Computed values

Si-doped α-Ga<sub>2</sub>O<sub>3</sub> (space group R-3c), 1.56% Si on the Ga sublattice, 6.5×10²⁰ cm⁻³, periodic array of neutral dopants, at the undoped r2SCAN lattice, no spin-orbit coupling / r2SCAN meta-GGA (remark: not checked against measurements) / ε<sub>F</sub> − ε<sub>c</sub> for rigid undoped-host bands at matched electron concentration: 0.883 eV / DOS at the Fermi level in the rigid-band approximation (undoped host, same electron density): 1.3e+21 per eV per cm³
GeO<sub>2</sub> in the amorphous state, reaction Ge-O + HBr → Ge-Br + H-O of one molecule with one Ge-O bond, at one 1.74 Å bond picked for a low product, with the attacked Ge bonded to 4 O, and the leaving O to 2 Ge at an angle of 136° to the bond / r2SCAN+rVV10 (remark: a learned potential made the glass; the attacked bond doesn't fully break) / calculated Γ-point band gap of the cell at the transition state: 2.26 eV / calculated product-state energy gap of the cell at the Gamma point: 3.15 eV
BN (boron nitride) (#216), vanadium incorporated on the B sublattice, charge +1, spin 1/2, about D2d symmetry, nucleus: B with 4 N at 1.53 to 1.57 Å, 2.63 Å from the atom with the most spin, mean of 8 alike / DD-PBE0 on HSE06 geometries / isotropic hyperfine parameter a for ¹¹B: 11.5 MHz / A<sub>dip</sub>(¹¹B) (A∥ = A<sub>iso</sub> + 2A_dip): 1.70 MHz / C<sub>Q</sub>(¹¹B): -0.44 MHz / site spin magnetisation (Voronoi-cell integration): 0.008 electrons
TiF<sub>3</sub> adsorbate on a Si/Ti-terminated (131) slab of C54-type TiSi<sub>2</sub> (bulk axes a < b < c) / rev-vdW-DF2 / smallest bond length between Ti of the adsorbate and Si of the surface: 2.60 angstrom / shortest Ti(adsorbate)–Ti(surface) bond length: 3.02 angstrom / smallest bond length between F of the adsorbate and Ti of the surface: 2.00 angstrom / longest Ti-F bond length in the adsorbate: 1.96 angstrom
the Σ9 (114) twin boundary in B20 CoSi / LDA + Landauer transport (remark: the same calculation in r2SCAN missed its lab check on pure metals' clean boundaries; sensitive to the cell, as the crystal has few channels; its magnetic state is unsure) / area-specific resistance: 25.9 fΩ m² / electron reflection coefficient R (mean): 67.0 % / ballistic Landauer conductance per unit area: 0.02582 ×10¹⁵ S/m²
OH-terminated α-cristobalite SiO<sub>2</sub>(101) with 4.9 single Si-OH groups per nm², band of the C-C stretch of CH3 bonded to C (mixed with the rock of CH3 bonded to C; antisymmetric N-C stretch of CH2 bonded to C and N; the 3rd highest in wavenumber of 3 such; one mode per cell) at the reacting site after the step O-H* + SiMe3(NEt2) → O-SiMe2(NEt2)* + CH4, 1.6 nm² cell / rev-vdW-DF2 (remark: such values missed their lab check in r2SCAN+rVV10; the product may have lower forms) / band position (harmonic approximation): 893 cm-1
bare Si(100) p(2x2) slab with tilted dimers, one impact of a neutral 25 eV Kr atom, incident along the normal, on a line that passes 1.79 Å from Si at the top and 0.84 Å from Si 1.4 Å below the top, slab at 0 K, depths below the host's highest atom, negative above it / r2SCAN molecular dynamics (remark: one trajectory, not a mean) / projectile nearest-neighbour distance after 50.7 fs: 2.00 angstrom / projectile nearest-neighbour distance after 57.9 fs: 2.05 angstrom / projectile nearest-neighbour distance after 125.9 fs: 2.57 angstrom / projectile nearest-neighbour distance after 251.9 fs: 3.03 angstrom / projectile nearest-neighbour distance after 347.9 fs: 3.24 angstrom / projectile nearest-neighbour distance after 419.9 fs: 4.24 angstrom
4H-silicon carbide (#186), complex of vanadium incorporated on the Si sublattice and the C vacancy, 4H polytype, charge +1, spin 1, on the hexagonal site of C and the hexagonal site of Si, about C3v symmetry, nucleus: Si with 4 C at 1.88 to 1.91 Å, 5.23 Å from the atom with the most spin, mean of 6 alike / HSE06 hybrid DFT (remark: rough, as it's sensitive to the k-mesh; the isotropic part lacks core polarization) / eigenvalue of A(²⁹Si) closest to zero: -0.18 MHz / median-magnitude eigenvalue of A(²⁹Si): -0.19 MHz / largest-magnitude principal value of the ²⁹Si hyperfine tensor: -1.68 MHz
clean (100) surface of germanium with p(2×2) ordering of buckled dimers, O atom (bonded to H and C; donating an H bond to O) of intact adsorbed hexafluoroacetylacetone (enol), coverage 0.78 per nm² / PBEsol ΔSCF on r2SCAN+rVV10 geometries (remark: not checked against measurements) / ΔE<sub>B</sub>(O 1s) relative to O bonded to H and C in the free Hhfac molecule: -3.14 eV
model 3 of the SiO<sub>2</sub>/Si(001) interface, O atom (bonded to 2 Si at 1.61 to 1.62 Å with an angle of 155°; 4.1 Å from the defect's centre; 0.3 Å into the amorphous SiO2 from the interface) at a Si vacancy with added 3 H (charge 0; spin moment 1 μB; 3.3 Å into the Si from the interface) in a stack / PBEsol ΔSCF on HSE06 geometries (remark: atoms' shifts narrowly missed their lab check; one small model of the interface; the mean of any spin-split line) / ΔE<sub>B</sub>(O 1s) relative to the same atom in the defect-free system: 0.02 eV
amorphous Al2O3 with 7.2 F per nm², surface Al atom (bonded to F and 2 O, and to C of the adsorbate; 1.0 Å below the adsorbate-free surface's top heavy atom) beside intact adsorbed MgCp2, coverage 0.90 per nm² / r2SCAN+rVV10 (remark: one small patch, and a learned potential made the glass; the surface is metastable, as it has a lower form; partly dissociated, with a bond stretched by over 18%; a bond of the surface opens) / aluminum–fluorine bond length: 1.72 angstrom / minimum bond distance r<sub>min</sub>(Al–O): 1.74 angstrom / largest bonded Al–O distance: 1.78 angstrom / substrate–adsorbate bond distance d(Al–C): 2.03 angstrom
gas-phase reaction MoO<sub>2</sub>(OH)Br + H<sub>2</sub>O → MoO<sub>2</sub>(OH)<sub>2</sub> + HBr / ωB97X-D3(BJ) / entropy of activation at 298 K with respect to the free reactants (singlet channel, 1 bar standard state): -152.2 J/(mol K) / zero-point energy of the singlet transition state relative to the separated reactants: -6.2 kJ mol⁻¹
AuAl2 (Fm-3m), Na migration by the vacancy mechanism, on Al's site, paired with a vacancy of Al / PBEsol on r2SCAN geometries (remark: not checked against measurements) / solute–vacancy binding energy (positive = attractive): 0.28 eV
reaction Si(SiH<sub>3</sub>)<sub>2</sub>(OH)-SiH<sub>3</sub> + OH⁻ (Si-Si cleavage, aqueous, Si cluster model), no further explicit waters, etchant at 1 mol/L, associative path / r2SCAN-D4/SMD//B3LYP-D4 (remark: this method missed its lab check; with so few waters the separated reactants lie too high, so the etchant seems too reactive) / free energy of the pre-reaction complex with respect to the isolated reactants at 25 °C: -65.6 kJ mol⁻¹ / ΔG<sub>TS1</sub> referenced to the separate reactants (Si–O bond making and H transfer, T = 25 °C): 0.1 kJ mol⁻¹ / free-energy difference at 25 °C (first intermediate, an adduct, minus separated reactants): -47.3 kJ mol⁻¹ / G<sub>rel</sub> of the second TS (Si–Si bond rupture, 25 °C, zero at the isolated reactants): -34.8 kJ mol⁻¹ / Gibbs free energy of the second intermediate (bond cleaved, new group on the central atom) relative to the separated reactants at 25 °C: -53.2 kJ mol⁻¹ / ΔG(TS3, H transfer) vs. separated reactants at 25 °C: -56.6 kJ mol⁻¹
the reaction Ru(EtCp)2* → Ru(cyclo[C(CH2CH3)CCHCHCH])(EtCp)* + H* on Ru(10-15) precovered with 5.9 CO per nm², 1.69 nm² cell / harmonic transition-state theory on rev-vdW-DF2 (remark: this method missed its lab check on clean surfaces' barriers; the barrier may be too low, as DFT didn't follow the whole path; any barrier to entering the layer is left out; may be too fast, as any rise to the separated fragments isn't counted) / log10(s<sub>r</sub>) at 300 °C, with s<sub>r</sub> the reactive sticking coefficient without blocking by the layer: 0.0
TaN (tantalum nitride) (#189), Bi diffusion by exchange with a vacancy, on Ta's site, paired with a vacancy of Ta / r2SCAN meta-GGA (remark: not checked against measurements; activation energies built on it missed their lab check) / migration energy along [001]: 4.95 eV / E<sub>m</sub> (3D), upper bound: 6.30 eV / energy of the highest solute–vacancy exchange transition state above the lowest-energy solute–vacancy pair: 0.55 eV
baddeleyite-type hafnia, Fe in an interstitial position, in its lowest form at each charge / DD-r2SCAN (remark: the supercell may bias an open shell's anisotropy; not checked against measurements) / lowest eigenvalue of the elastic dipole tensor in charge state +2, with the Fermi level at the VBM (positive for lattice expansion): -0.2 eV / elastic dipole tensor, middle principal component, q = +2, E<sub>F</sub> at VBM, positive if the defect expands the lattice: 9.9 eV / elastic dipole tensor, max. principal value (q = +2, E<sub>F</sub> at VBM, > 0 for expansion): 18.1 eV
Si dangling-bond site backed by three N and substituted with As, near the interface of Si<sub>3</sub>N<sub>4</sub> on the polar orientations of GaN, 1.0 Å into the amorphous Si3N4 from interface 2, the N face, (000-1), of GaN against Si3N4 / HSE06 hybrid DFT (remark: one site in one model) / net magnetic moment (spin only) in charge state 0: 0.00 μ_B / nearest-neighbor distance of the As atom, to N, charge state 0: 1.896 angstrom / intrinsic atomic orbital (IAO) partial charge of As in charge state 0: 1.02 e
reaction Ir(acac)3* → Ir(acac)2* + acac* on Ir(111) precovered with 3.7 CO per nm², 1.61 nm² cell, acac: acetylacetonate / rev-vdW-DF2 (remark: this method missed its lab check on clean surfaces' barriers; the clean surface was searched harder than the layer; DFT didn't follow the whole path; the clean surface's value is doubtful) / change in transition-state energy from the clean surface, with both energies relative to the gas: 0.49 eV
gaseous MoO2(NEtMe), name: (ethylmethylamido)dioxomolybdenum / CCSD(T)//ωB97X-D3(BJ) (remark: not checked against measurements) / IE_v: 8.16 eV / adiabatic ionization energy (AIE): 7.84 eV / vertical electron affinity: 1.41 eV / adiabatic electron affinity E<sub>ea</sub>: 1.59 eV / anion vertical electron detachment energy (VEDE): 1.57 eV
cubic zinc telluride, Br incorporated on the Te sublattice, with the pure elements as reservoirs / r2SCAN+rVV10 with HSE06 band edges (remark: not checked against measurements) / formation energy for E<sub>F</sub> in the middle of the band gap: 0.37 eV / favored charge state for the Fermi level at the gap center: 1 e
wurtzite-structure Zn<sub>0.67</sub>Mg<sub>0.33</sub>O with 2.08% cation-site occupancy by cerium and 2.08% charge-compensating metal-site vacancies, stress-free, one quasi-random Zn30Mg16CeO48 cell, uniform polarization reversal through the layered hexagonal structure / DFT-LDA (remark: not checked against measurements) / relative energy of the reversed state (initial state = 0, dopants not redistributed): 0.4 meV per formula unit / spontaneous polarization P<sub>s</sub> (half the switched charge along c): 87.9 μC/cm²
reaction MoO2Cl2* + Si* → MoO2Cl* + SiCl* on Si-terminated Mo3Si(110) precovered with 11.8 O per nm², 1.35 nm² cell / r2SCAN+rVV10//rev-vdW-DF2 (remark: this method puts whole depositions too far uphill; the surface itself rearranges; the layer rearranges into a higher form than its reference, and a lower one may exist; it may split as it lands; an adsorbed state may be short-lived; the layer has a lower arrangement that the search missed) / ΔE<sub>rxn</sub> (species adsorbed separately): -1.28 eV
gaseous SFBr, name: bromofluorosulfur / binary-encounter-Bethe (BEB) theory on G0W0 levels//ωB97X-D3(BJ) (remark: this method missed its lab check) / maximum total electron-impact ionization cross section: 8.48 Å²